Task: estimate the HSE06 hybrid DFT result for Ni₅CoRh₄ (space group No. 12).
Answer: density of electronic states g(E) within roughly 0.2 eV on either side of the Fermi level 0.374 states/eV per atom, spin polarisation in the vicinity of the Fermi level -29.35 % and largest atomic spin magnetic moment 2.417 μ_B

Task: estimate the r2SCAN+SOC result for the BiInS₂(010) surface (space group No. 11) (11.1 Å thin film).
Answer: CBM depth below vacuum 4.74 eV

Task: estimate the PBEsol+SOC result for Ni incorporated on the Cu sublattice in GaHg₂CuTe₄ (space group No. 121) (site fraction 1/4).
Answer: total spin magnetic moment of the cell 0.901 μ_B, largest atomic spin magnetic moment 0.496 μ_B and maximum absolute local orbital moment 0.052 μ_B

Task: estimate the PET-OMAD-S (machine-learned potential) result for a neutral vacancy on the Pt sublattice in ZnPtBa (space group No. 194) (relative to the pure elements, supercell of 36 atoms).
Answer: ΔE_f 1.74 eV

Task: estimate the PET-OMat-S (machine-learned potential) result for Au₂Ca₂PSb (space group No. 156).
Answer: lowest optical phonon frequency at Γ (imaginary shown as negative) 45.07 cm-1

Task: estimate the DFT (PBEsol) result for the NbTaHf(100) surface (space group No. 107) (8.4 Å thin film).
Answer: density of electronic states g(E) within roughly 0.2 eV on either side of the Fermi level 1.281 states/eV per atom

Q: What does HSE06 hybrid DFT give for the Ga₂MgGeO₆(100) surface (space group No. 15) (8.3 Å thin film)?
A: The CBM depth below vacuum is 4.12 eV.

Task: estimate the DFT (PBEsol) result for Lu incorporated on the Ti sublattice (site 3 of 3) in Ti₆Ba₂O₁₃ (space group No. 12) (site fraction 1/12).
Answer: substitution energy E_sub -0.69 eV

Q: What does MACE-MPA-0 (machine-learned potential) give for PdK₂Se₂ (space group No. 36)?
A: The shear modulus (VRH average) is 9.36 GPa, the Hill-averaged Young's modulus is 24.96 GPa, the VRH Poisson's ratio is 0.334, the polycrystalline longitudinal elastic wave velocity v_l is 3.090 km/s, the speed of sound (shear waves, polycrystal) is 1.543 km/s and the elastic-constant Debye temperature T_D is 167.9 K.

Q: What does HSE06+D3(BJ) give for I substituting for S (site 1 of 4) in SeS2 (space group P1) (12.5% I) (remark: doubtful: the cells may differ in a second way, such as a distortion that only some of them made, so their differences needn't come from the stated change)?
A: The theoretical maximum bandgap in the neighbourhood of the Fermi energy is 0.278 eV and the theoretical E_LUMO − E_HOMO is 0.000 eV.

Q: What does HSE06 hybrid DFT give for H substituting for O (site 7 of 7) in Zn3Mo2O9 (space group P21/m) (1 in 18)?
A: The average distance from the impurity site to its closest neighbour is 1.728 Å and the relative change in volume per atom is -0.178 %.

Q: What does DFT (PBEsol) give for the Cd₃LiRbO₄(010) surface (space group No. 8) (3.7 Å thin film)?
A: The CBM depth below vacuum is 2.15 eV.

Q: What does HSE06 hybrid DFT give for the BiAu₂Pd₂(100) surface (space group No. 127) (10.8 Å thin film)?
A: The WF is 4.78 eV.

Task: estimate the r2SCAN meta-GGA result for Au incorporated on the Pd sublattice in PdYCa₂Sr (space group No. 10) (site fraction 1/6).
Answer: a-axis lattice constant 5.497 Å, cell length b 5.798 Å, lattice constant c 5.805 Å, avg. dopant–NN distance (6 neighbors) 2.894 Å and relative change in volume per atom 0.827 %

Task: estimate the r2SCAN meta-GGA result for a neutral Rh-on-Mg antisite defect in AlRh₂Mg (space group No. 123) (relative to the pure elements, supercell of 32 atoms).
Answer: ΔE_f 1.81 eV

Q: What does TM give for InRh₂Mg (space group No. 123)?
A: The density of electronic states g(E) within roughly 0.4 eV on either side of the Fermi level is 0.359 states/eV per atom.